Computed values

Cl adatom on the mixed Al/Sc-terminated Al3Sc(111) surface, 1.1 Cl/nm², most stable site by r2SCAN+rVV10 on rescaled rev-vdW-DF2 geometries (remark: the same calculation in rev-vdW-DF2 missed its lab check on pure metals) → adsorption energy (Cl taken from gaseous HCl minus ½ H2, negative if exothermic) -1.72 eV
amorphous MoO3 with 4.1 OH per nm² (a model of molybdenum's native oxide), reaction O-H* + Mo(NMe2)4 → O-Mo(NMe2)3* + HNMe2 (Mo(NMe2)4 = tetrakis(dimethylamido)molybdenum), 1.46 nm² cell, gas at 10 Pa by transition-state theory on r2SCAN+rVV10 (remark: this method missed its lab check on sticking probabilities; a higher saddle may lie on the way; a structure isn't fully relaxed; an unconfirmed saddle; its electronic state is in doubt; one patch of a glass that a learned potential made) → log10 of net reaction events per site per second at 150 °C, disregarding competing reactions 0.2, log10 of net reaction events per site per second at 250 °C, disregarding competing reactions 2.4, log10 of net reaction events per site per second at 350 °C, disregarding competing reactions 3.7, log10 of net reaction events per site per second at 450 °C, disregarding competing reactions 4.0
a-InGaZnO (In:Ga:Zn = 5:1:6), O atom (bonded to 3 Zn; 3.35 Å from the defect) at interstitial H (charge -1; as a hydroxyl; nearest metals Zn at 2.3 Å, Zn at 2.4 Å, Zn at 2.8 Å, Zn at 2.8 Å and In at 2.8 Å) by r²SCAN (remark: such values missed their lab check; a learned potential made the glass; it may ionize in a larger cell; metals trap two of the electrons, and in HSE06 such forms are almost never as stable as charge +1; includes a lasting rearrangement of the glass) → NQCC C_Q for ¹⁷O 4.08 MHz, quadrupolar asymmetry 0.61
free-standing (010) slab of antipolar orthorhombic (Pbca) HfO2 with 6 cation layers, indexing cell: 10.0 × 5.2 × 5.0 Å, in-plane lattice: relaxed, reference area: as cut, surfaces: bare by one-shot HSE06 on r2SCAN+rVV10 orbitals and geometries (remark: this method missed its lab check; the k-mesh can miss a band edge) → ionization energy from the bulk VBM averaged over both surfaces 10.07 eV
a-SiO2 slab with 4.1 surface OH per nm², reaction O-H* + MoCp2H2 → O-MoH(C5H5)2* + H2 (MoCp2H2 = bis(cyclopentadienyl)dihydridomolybdenum) at a full inhibitor layer of (dimethylamino)trimethylsilane (bound by SiMe3(NMe2) + H* → SiC3H9* + C2H7N; 2.8 per nm²), surface cell area 1.45 nm², p = 10 Pa by transition-state theory on ωB97M-V//r2SCAN+rVV10 (remark: not checked against measurements; from a constrained structure, not a true saddle; one patch of a glass that a learned potential made; the slab has a lower form; with estimated vibrations) → log10 of the rate constant from the adsorbed state in s⁻¹ at 250 °C -22.5
Mo(NH2)Cl3(ad) → Mo(NH)Cl3(ad) + H(ad) on β-Mo2N(001) (Mo/N-terminated) by optB88-vdW//rev-vdW-DF2 (remark: this method puts whole depositions too far uphill; the program warned about an electronic state) → reaction energy for separately adsorbed reactants and products 0.06 eV
Ru_5 cluster adsorbed on Ir(111), lowest-energy structure found, unreacted with the surface by RPBE (remark: the same calculation in r2SCAN+rVV10 missed its lab check) → energy gain per atom on clustering of isolated adatoms (positive if clustering is favorable) 0.62 eV, energy required to detach a single atom from the cluster onto the bare surface as an isolated adatom 0.80 eV, E_f/atom, referenced to the bulk metal 1.06 eV, E_bind per atom, free-atom reference (positive = stable) 4.92 eV, energy to split into supported clusters of 3 and 2 atoms 1.11 eV
clean (2 × 1) Si(001) surface, band of the Sn-H stretch of SnH3 bonded to Si (the lower in wavenumber of 2 such; one mode per cell) at the reacting site after the step SnH4(g) → SnH3* + H* (at the two atoms of one dimer (bare Si and bare Si)), cell area 2.4 nm² by rev-vdW-DF2 (remark: not checked against measurements; the product may have lower forms) → infrared intensity per cell for polarization perpendicular to the surface 0.0 km/mol
amorphous InGaZnO4 of low density (5.53 g/cm³), O atom (bonded to 1 In, 1 Ga and 1 Zn; 3.77 Å from the defect) at an O vacancy holding one H (charge -1; as H on metal; the missing O was bonded to 2 In, 1 Ga and 1 Zn; nearest metals Zn at 1.9 Å, Ga at 2.0 Å, In at 2.6 Å, In at 2.8 Å and Ga at 3.2 Å) by LAK on r2SCAN geometries (remark: such values missed their lab check; a learned potential made the glass; metals trap two of the electrons, and in HSE06 such forms are almost never as stable as charge +1) → NQCC C_Q for ¹⁷O 5.32 MHz
indium nitride (P63mc), glide on (10-10) with slip vector 1/3[-12-10], for the 2.05 Å interplanar gap, with 10×10²⁰ conduction electrons per cubic centimetre by r²SCAN → Burgers vector magnitude of the slip 3.548 Å
holes self-trapped as a peroxide in the +2 charge state in amorphous gallium zinc oxide (Ga:Zn atomic ratio 5:1), on atoms within a few Å of an O site at the top of the valence band, originally bonded to Ga at 1.90 Å, Ga at 1.90 Å, Zn at 2.07 Å, Ga at 2.29 Å by HISS (remark: a learned potential made the glass; not checked against measurements, and a related check on crystals missed; one site in one model) → E_c − ε(2+/0) 2.84 eV, ε(2+/0) − E_v 1.61 eV
MoNi3 (Pmmn), with the a axis shorter than b by r2SCAN + Boltzmann transport (remark: this method missed its lab check) → ρ_a(673 K), phonon-limited 108 μΩ·cm, b-axis phonon-limited resistivity at 673 K 23.7 μΩ·cm, phonon-limited electrical resistivity along c at 673 K 146 μΩ·cm, orientationally averaged phonon-limited resistivity at 673 K 51.5 μΩ·cm
reaction cyclo[C(CHCH3)CHCHCHCHCH]* → cyclo[C(CHCH2)CHCHCHCHCH]* + H* on Ru(0001) precovered with 2.0 CN per nm², surface cell area 1.02 nm² by r2SCAN+rVV10//rev-vdW-DF2 (remark: not checked against measurements) → reaction energy for separately adsorbed reactants and products -0.42 eV
wurtzite ZnO (P63mc), P on O's site, charge 0, spin 1/2, about C1 symmetry, nucleus: O with 4 Zn at 1.96 to 1.98 Å, 3.3 Å from the atom with the most spin by HSE06 → smallest-magnitude principal value of the ¹⁷O hyperfine tensor -6.03 MHz, intermediate-magnitude principal value of the ¹⁷O hyperfine tensor -6.24 MHz, largest-magnitude principal value of the ¹⁷O hyperfine tensor -20.6 MHz, core-polarization contribution to the ¹⁷O isotropic hyperfine coupling constant 3.91 MHz
Zn–Cs pair (neutral atoms, isolated), lowest-lying state found, central collision (b = 0), energy in the centre-of-mass frame by scalar-relativistic LDA (remark: not checked against measurements) → distance of closest approach at 1 eV 2.579 Å, distance of closest approach at 3 eV 2.162 Å, distance of closest approach at 10 eV 1.760 Å, distance of closest approach at 30 eV 1.441 Å, distance of closest approach at 100 eV 1.129 Å, distance of closest approach at 300 eV 0.887 Å
LaHCl2⁺ → LaCl2⁺ + H (gas phase) by ωB97M-V//ωB97X-D3(BJ) (remark: not checked against measurements) → ΔE of dissociation at 0 K 0.05 eV
the reaction SiClF3* → SiClF2* + F* on Si-terminated NiSi2(111) by RPBE//rev-vdW-DF2 (remark: not checked against measurements) → reaction energy for separately adsorbed reactants and products -0.49 eV
gas-phase reaction Ni(PF3)4 → Ni(PF3)3 + PF3 by r2SCAN-D4//PBE0-D3(BJ) (remark: the same calculation in ωB97M-V missed its lab check) → 298 K enthalpy of reaction 173.4 kJ/mol
a-Si3N4 with 4.3 NH2/nm² and 4.3 NH/nm², O atom (bonded to C and Hf, and to Si of the surface) of intact adsorbed Hf(OMe)4, coverage 0.86 × 10¹⁴ cm⁻² by HSE06 ΔSCF on r2SCAN+rVV10 geometries (remark: not checked against measurements; one small patch, and a learned potential made the glass; the surface is metastable, as it has a lower form) → O 1s core-electron binding energy shift (ΔCEBE) relative to O bonded to both C and Hf in gas-phase tetramethoxyhafnium -0.83 eV
dissociative electron capture by Ag(OH) in the gas phase to form Ag⁻ and OH by B2GP-PLYP-D3(BJ)//ωB97X-D3(BJ) (remark: not checked against measurements) → thermochemical onset at 0 K 1.16 eV
pristine TiN(100), reaction [C4H10O3Si]H* + MoCl5 → [C4H10O3Si]MoCl4* + HCl at a full inhibitor layer of butyltrihydroxysilane (bound by Si(nBu)(OH)3 → SiC4H11O3* + ½ H2; 5.6 per nm²), 1.78 nm² supercell by rev-vdW-DF2//r2SCAN+rVV10 (remark: not checked against measurements; from a constrained structure, not a true saddle) → energy of the transition state with respect to the separated reactants 4.88 eV
gas-phase dissociative ionization e⁻ + BH3(SMe2) → BH2(SMe2) + H⁺ + 2 e⁻ by B2GP-PLYP-D3(BJ)//ωB97X-D3(BJ) (remark: not checked against measurements) → thermochemical onset at 0 K 17.52 eV
gas-phase reaction BCl2(NHMe) → BHCl2 + HN=CH2 by transition-state theory on ωB97M-V//PBE0-D3(BJ) (remark: not checked against measurements) → log10 of the high-pressure-limit rate constant in s⁻¹ at 200 °C -17.6, log10 of the high-pressure-limit rate constant in s⁻¹ at 300 °C -12.3, log10 of the high-pressure-limit rate constant in s⁻¹ at 400 °C -8.5
D022-TiGa3 (I4/mmm) by r²SCAN (remark: not checked against measurements) → area fraction of open FS sheets 72 %, closed hole pocket share of the Fermi surface area 27 %